At the DFT (r2SCAN) level, Al replacing Ga, plus added F, near the interface of an amorphous HfO2 layer on amorphous InGaZnO4 (distance from interface 1 into the amorphous InGaZnO4: 6.4 Å) (remark: one site in one model; not checked against measurements) shows an E_b (positive if bound) vs. interstitial F 5.0 Å into amorphous InGaZnO4, E_F at the valence band maximum of amorphous InGaZnO4 of 0.33 eV, a fluorine binding energy with respect to interstitial F 5.0 Å into amorphous InGaZnO4 (positive = bound), Fermi level in the middle of the amorphous InGaZnO4 band gap of 0.33 eV and a binding energy relative to interstitial F 5.0 Å into amorphous InGaZnO4, bound positive, Fermi level at the amorphous InGaZnO4 conduction band edge of 0.33 eV.